YMoN2 (space group P-1) / r²SCAN / shear modulus: 149 GPa / Young's modulus: 368 GPa